RPBE//rev-vdW-DF2 predicts that Al(N(CH3)3) adsorbed on Al-terminated D023-ZrAl3(110) (remark: the same calculation in rev-vdW-DF2 missed its lab check) has an energy of formation from Al(s), CH$_4$(g), NH$_3$(g) and H$_2$(g) of 2.95 eV.
RPBE//rev-vdW-DF2 predicts that SiH$_3$SiH$_2$SiH$_2$ adsorbed on the Si-terminated (111) face of C54-type TiSi$_2$ after preadsorption of 5.9 I atoms per nm² (lateral cell area: 1.36 nm²) (remark: the same calculation in rev-vdW-DF2 missed its lab check on clean surfaces; the surface itself rearranges; an adsorbed state may be short-lived; the layer has a lower arrangement that the search missed) has a formation energy (reference species: SiH$_4$(g), H$_2$(g)) of 0.99 eV and an adsorption energy relative to that on the clean surface (positive = destabilized) of 0.57 eV.
r2SCAN+rVV10//rev-vdW-DF2 predicts that Al(N(CH3)3) adsorbed on Al-terminated NiAl(100) (remark: the same calculation in rev-vdW-DF2 missed its lab check) has an energy of formation from Al(s), CH$_4$(g), NH$_3$(g) and H$_2$(g) of 1.12 eV.
HSE06 gives F_i in a-In-Ga-Zn-O (In:Ga:Zn = 2:1:1) (site in which it sits as a fluoride ion with charge -1, bond lengths to In, Zn, Ga of 2.14, 2.26, 2.30 Å from F, Fermi level at E$_{CBM}$, μ_F = ½E_tot(F$_2$)) (remark: a learned potential made the glass; not checked against measurements; one site in one model; includes a lasting rearrangement of the glass) an energy required to form the defect in charge state -1 of -3.03 eV.
RPBE//rev-vdW-DF2 predicts that CH$_2$OH on Ir(111) with 2.5 Me-amd nm⁻² preadsorbed (1.61 nm² cell, Me-amd: N,N'-dimethylacetamidinate) (remark: the same calculation in rev-vdW-DF2 missed its lab check on clean surfaces) has an energy of formation from CH$_4$(g), H$_2$O(g) and H$_2$(g) of 1.89 eV.
optB88-vdW//rev-vdW-DF2 predicts that the H adatom on Ni/Si-terminated NiSi(111) at an initial I coverage of 6.0 nm⁻² (lateral cell area: 1.16 nm²) (remark: the same calculation in rev-vdW-DF2 missed its lab check on clean surfaces) has a ΔE$_f$ (vs. H$_2$(g)) of -0.25 eV and an adsorption energy relative to that on the clean surface (positive = destabilized) of 0.36 eV.
HSE06 predicts that substitutional indium (In_Hf) near the interface in an amorphous HfO$_2$-on-InGa$_3$Zn$_2$O$_8$ stack, both layers amorphous (1.4 Å from interface 2 into the amorphous HfO$_2$ layer, 6 O neighbours, Fermi level at the valence-band maximum of amorphous InGa$_3$Zn$_2$O$_8$, elemental references tetragonal In and hcp Hf) (remark: one site in one model; not converged with the cell's size; a hybrid's energy for a metal is a doubtful reference; not checked against measurements) has a formation energy of the +1 charge state of 6.43 eV.
rev-vdW-DF2 predicts that HCOO adsorbed on the (0001) surface of Ru precovered with 1.3 chd per nm² (1.59 nm² cell, chd: 1,3-cyclohexadiene) (remark: this method missed its lab check on clean surfaces; the search may have missed a lower arrangement of the layer) has an energy of formation from H$_2$O(g), CH$_4$(g) and H$_2$(g) of 0.60 eV.
RPBE//rev-vdW-DF2 gives CH$_3$N(CH$_2$)CH$_2$CH$_2$N(CH$_3$)CH$_3$ adsorbed on the Al-terminated Ni$_2$Al$_3$(10$\bar{1}$1) surface (remark: the same calculation in rev-vdW-DF2 missed its lab check) an energy of formation from CH$_4$(g), NH$_3$(g) and H$_2$(g) of 6.89 eV.
HSE06 predicts that interstitial Cl near the interface of HfO2/SiO2 on Si(001) (model 2) (1.7 Å into the amorphous SiO2 from interface 4, the lower (001) face of Si against SiO2, bonded to 1 Si at charge +1, bonded to 1 Hf + 1 Si at charge -1, Fermi level at the VBM of Si, against Cl2 molecules) (remark: one site in one model; its depth differs with its charge; not checked against measurements) has a formation energy of the -1 charge state of 0.19 eV.
RPBE//rev-vdW-DF2 predicts that Rh(CH$_2$CHCH$_2$) adsorbed on (110)-oriented, Al/Rh-terminated RhAl after prior adsorption of 3.0 Cl atoms per nm² (lateral cell area: 1.01 nm²) (remark: the same calculation in rev-vdW-DF2 missed its lab check on clean surfaces; the layer rearranges into a higher form than its reference, and a lower one may exist) has a formation energy with Rh(s), CH$_4$(g) and H$_2$(g) as reference states of 3.67 eV and an adsorption energy relative to that on the clean surface (positive = destabilized) of 0.13 eV.
optB88-vdW//rev-vdW-DF2 predicts that cyclo[CH$_2$CH$_2$CHCHCH] on ZrSi$_2$(021) with Si termination (cell axes ordered c < a < b) (remark: the same calculation in rev-vdW-DF2 missed its lab check) has a formation energy (reference species: CH$_4$(g), H$_2$(g)) of 4.07 eV.